formula; case; functional; remark; zinc-67 quadrupolar coupling C_Q [MHz]; η (EFG)
amorphous gallium zinc oxide with an atomic Ga:Zn ratio of 1:5; "Zn atom (neighbours O at 1.88, 1.96 and 2.02 Å; H at 1.66 Å; nearest metal Zn at 2.84 Å; 1.66 Å from the defect) at an O vacancy holding one H (charge -1; as H on metal; the missing O was bonded to 1 Ga and 3 Zn; nearest metals Zn at 1.4 Å, Zn at 1.9 Å, Zn at 2.0 Å, Ga at 2.3 Å and Zn at 3.3 Å)"; LAK on r2SCAN geometries; "such values missed their lab check; a learned potential made the glass; it may ionize in a larger cell; metals trap two of the electrons, and in HSE06 such forms are almost never as stable as charge +1"; 14.8; 0.63